[DFT (PBE)] CdMgO₄Zn₂ (P3m1, #156), neutral vacant Zn site (Va_Zn) (site 4 of 4), 48-atom supercell: average outward relaxation of the first-neighbor shell around the defect = 0.379 angstrom, largest displacement magnitude among host-lattice atoms = 0.422 angstrom
[DFT (r2SCAN)] Al₃Cu₂ (P3̄m1, #164), neutral vacant Al site (Va_Al) (6-fold site), 45-atom supercell: average outward relaxation of the first-neighbor shell around the defect = -0.067 angstrom, largest displacement magnitude among host-lattice atoms = 0.073 angstrom
[DFT (PBEsol)] Ge₄NiRu (R3̄m, #166), neutral vacant Ni site (Va_Ni), 24-atom supercell: average outward relaxation of the first-neighbor shell around the defect = 0.015 angstrom, largest displacement magnitude among host-lattice atoms = 0.366 angstrom
[DFT (PBEsol)] Cd₂O₇Ta₂ (Fd3̄m, #227), neutral vacant Ta site (Va_Ta), 44-atom supercell: average outward relaxation of the first-neighbor shell around the defect = 0.411 angstrom, largest displacement magnitude among host-lattice atoms = 0.792 angstrom
[DFT (PBEsol)] Cd₅O₆Zn (P3̄m1, #164), neutral vacant O site (Va_O) (site 1 of 3), 36-atom supercell: average outward relaxation of the first-neighbor shell around the defect = -0.058 angstrom, largest displacement magnitude among host-lattice atoms = 0.058 angstrom
[DFT (r2SCAN)] Ge₂SeTe (P3m1, #156), neutral vacant Ge site (Va_Ge) (site 4 of 6), 36-atom supercell (remark: doubtful: the result may have an error that comes from the set-up or the analysis): average outward relaxation of the first-neighbor shell around the defect = 0.263 angstrom
[DFT (PBE)] CSn (P6₃mc, #186), neutral vacant Sn site (Va_Sn) (site 1 of 3), 36-atom supercell: average outward relaxation of the first-neighbor shell around the defect = 0.270 angstrom, largest displacement magnitude among host-lattice atoms = 0.276 angstrom
[DFT (PBEsol)] WRe2 (P-3m1), neutral W vacancy, 24-atom cell: average outward relaxation of the first-neighbor shell around the defect = -0.035 angstrom, largest displacement magnitude among host-lattice atoms = 0.582 angstrom